Compound; Space group; Case; Method; (0/-) defect level above the top of the valence band [eV]; (0/-) defect level below the bottom of the conduction band [eV]
RhSbS₃; Pnma, no. 62; point defect N_S, 4c site (0.3, 0.25, 0.21); hybrid DFT (HSE06); 0.07; 1.17
MgGa₂SnAs₄; I4̄2m, no. 121; point defect Va_Sn; hybrid DFT (HSE06); 1.04; 0.13